According to DFT-HSE06, Pb2GeSe2Te (P3m1) (on the lattice of Pb2SnSe2Te) (remark: without LO-TO splitting) has a top zone-centre optical mode of 158 cm^-1. According to DFT-PBEsol, Pb1 S4 Sn2 Zn1 (Cm) ((100) biaxial strain, ε = -3%) (remark: without LO-TO splitting) has a top zone-centre optical mode of 316 cm^-1. According to PET-OMat-S (machine-learned potential), CoPdNi2 (P4/mmm) (remark: without LO-TO splitting) has a top zone-centre optical mode of 253 cm^-1. At the r²SCAN+D3(BJ) level, Hf1 Pt1 S1 Se3 (P3m1) (remark: without LO-TO splitting) shows a top zone-centre optical mode of 308 cm^-1. At the DFT-HSE06 level, Cd1 Cl6 Rh1 Tl1 (P312) ((10-10) biaxial strain, ε = +1%) (remark: without LO-TO splitting) shows a top zone-centre optical mode of 316 cm^-1. At the PET-OMAD-S (machine-learned potential) level, O1 Ti6 (P-31m) (remark: without LO-TO splitting) shows a top zone-centre optical mode of 492 cm^-1. According to PET-OMAD-S (machine-learned potential), Lu3 N4 Zr2 (P-3m1) (remark: without LO-TO splitting) has a top zone-centre optical mode of 563 cm^-1. According to DFT-PBEsol, Cu1 Ti2 W1 (Fm-3m) (remark: without LO-TO splitting) has a top zone-centre optical mode of 270 cm^-1. According to DFT-r2SCAN, ordered Mg0.5Cd0.5Sc4Zr (I4/mmm) ((110) biaxial strain, ε = -0.8%) (remark: without LO-TO splitting) has a top zone-centre optical mode of 270 cm^-1. According to DFT-PBEsol, Mo1 O8 V2 (Cmm2) (+2% uniaxial deformation along [100], cell otherwise fixed) (remark: without LO-TO splitting) has a top zone-centre optical mode of 967 cm^-1. According to rVV10, In2 N1 (R-3m) (in the Sc2N lattice) (remark: without LO-TO splitting) has a top zone-centre optical mode of 301 cm^-1. At the DFT-PBEsol level, Al1 Ga1 Zn1 (F-43m) (remark: without LO-TO splitting) shows a top zone-centre optical mode of 230 cm^-1. At the DFT-PBEsol level, C1 Ge9 (R3m) (in the Si9C lattice) (remark: without LO-TO splitting) shows a top zone-centre optical mode of 684 cm^-1. According to DFT-PBEsol, AuNiIn (F-43m) (remark: without LO-TO splitting) has a top zone-centre optical mode of 172 cm^-1. At the MACE-MPA-0 (machine-learned potential) level, Au1 La1 O2 S1 (P21) (remark: without LO-TO splitting) shows a top zone-centre optical mode of 531 cm^-1. According to vdW-DF2, ZrRuBr6 (P31m) (remark: without LO-TO splitting) has a top zone-centre optical mode of 232 cm^-1. According to PET-OMat-S+D3(BJ) (machine-learned potential), N2 Sn1 Sr1 (I-42d) (remark: without LO-TO splitting) has a top zone-centre optical mode of 644 cm^-1. At the HISS level, Hf2 In1 W1 (P4/mmm) (remark: without LO-TO splitting) shows a top zone-centre optical mode of 182 cm^-1. According to DFT-HSE06, Ga1 Re5 (Cmmm) (remark: without LO-TO splitting) has a top zone-centre optical mode of 233 cm^-1. According to HISS, Nb1 Pt2 (Immm) (uniaxial strain ε = +1% along [010]) (remark: without LO-TO splitting) has a top zone-centre optical mode of 204 cm^-1. According to DFT-r2SCAN, Ag1 Zn2 (P-3m1) (in the PtZn2 lattice) (remark: without LO-TO splitting) has a top zone-centre optical mode of 222 cm^-1. At the PET-MAD-S 1.6 (machine-learned potential) level, As1 B6 P2 Sb3 (P3m1) ((10-10) biaxial strain, ε = -1.6%) (remark: without LO-TO splitting) shows a top zone-centre optical mode of 799 cm^-1. At the PET-MAD-S 1.6 (machine-learned potential) level, As1 B3 P1 Sb1 (P3m1) (pressure: 2 GPa) (remark: without LO-TO splitting) shows a top zone-centre optical mode of 803 cm^-1. According to DFT-PBEsol, Bi1 I1 K2 O6 (Fm-3m) (remark: without LO-TO splitting) has a top zone-centre optical mode of 681 cm^-1. According to DFT-PBEsol, ordered Mg0.5Zn0.5O (I41/amd) (pressure: 2.5 GPa) (remark: without LO-TO splitting) has a top zone-centre optical mode of 504 cm^-1. At the DFT-r2SCAN level, ordered Mg0.2Hg0.2Zn0.6S (R3m) (remark: without LO-TO splitting) shows a top zone-centre optical mode of 393 cm^-1. According to DFT-PBEsol, CdAs2 (I4122) (at 4.5 GPa) (remark: without LO-TO splitting) has a top zone-centre optical mode of 267 cm^-1. At the DFT-PBEsol level, As2 Ga7 P2 Sb3 (R3m) (in the In7P2As2Sb3 lattice) (remark: without LO-TO splitting) shows a top zone-centre optical mode of 267 cm^-1. According to DFT-r2SCAN, BaRhCoP2 (I-4m2) (on the lattice of BaRhCoAs2) (remark: without LO-TO splitting) has a top zone-centre optical mode of 363 cm^-1. At the rVV10 level, ordered SnS0.5SeTe0.5 (P3m1) (remark: without LO-TO splitting) shows a top zone-centre optical mode of 269 cm^-1. At the PET-OMat-S+D3(BJ) (machine-learned potential) level, Al3 B1 N2 P2 (P-4m2) ((001) biaxial strain, ε = +2.4%) (remark: without LO-TO splitting) shows a top zone-centre optical mode of 699 cm^-1. At the DFT-HSE06 level, Cd2Zn3SSe4 (R3m) (-4.5% biaxial strain in the (11-20) plane) (remark: without LO-TO splitting) shows a top zone-centre optical mode of 337 cm^-1.